Ca2HgO2Cl2 (space group C2/m) by r²SCAN+D3(BJ) → directionally averaged hole effective mass (harmonic mean) 2.088 m0
Cu2MnZrS4 (space group Fmm2) by BEEF-vdW (remark: doubtful) → directionally averaged hole effective mass (harmonic mean) 1.219 m0
SrGeP2O8 (space group C2/m), +1% uniaxial strain along [010] by PBEsol → calculated direct band gap 4.369 eV
Ca2ZnNSb (space group P4/mmm) by HSE12 → mean atomic volume 20 Å3/atom
MoGaB4 (space group Immm) by PBEsol → bulk modulus K 236 GPa
Y4RuAg3 (space group P4/mmm) by r2SCAN → volumetric mass density 7.137 g/cm^3, mean NN distance 3.060 Å, lattice parameter a 3.522 Å, cell parameter along the c axis 14.64 Å, average of the 8 shortest interatomic distances from the Ag site 3.131 Å
GeSi3 (space group Pmmn) by MN12-SX → calculated direct band gap 1.227 eV
YZr2N3 (space group P-3m1) by r2SCAN → phonon-limited basal-plane resistivity at room temperature 18.41 μΩ·cm, ρ_ph(300 K) along c 21.44 μΩ·cm, electron-phonon coupling constant λ 0.628, conduction-electron mean free path at room temperature 6.384 nm
MgSnO3 (magnesium metastannate) (space group P2_1/m), uniaxially strained by -0.8% along [010] by DSH → calculated direct band gap 6.044 eV
CsNaLiF3 (space group I4mm) by r²SCAN+D3(BJ)-ATM → highest zone-center phonon frequency of the computed cell 492.0 cm⁻¹
InGa2AlSb4 (space group I-4) by TASK → calculated VBM–CBM gap 1.2 eV
Co4N (space group Pm-3m), +3% biaxial strain in the (111) plane, other dimensions held by TASK → total magnetic moment per atom 1.4 μ_B/atom
BaAuO2 (space group C2/m) by rVV10 → formation energy per atom -1.7 eV per atom
TiSi5C6 (space group P3m1) by PBEsol → effective mass of electrons 0.51 m0
La2Zn2AsSbO2 (space group P4mm) by GAM → elastic-constant Debye temperature T_D 250.2 K
SnPb3S3Se (space group R3m) by LDA → frequency of the lowest Γ-point optical mode (negative values denote imaginary frequencies) 26.96 cm⁻¹